Simulation summary

## MnNi₂Pt₉ (#164)
hybrid DFT (HSE06) results
remark: doubtful
energy of mixing from MnPt3 and NiPt3 in the Pm-3m structure: 8.697 meV/atom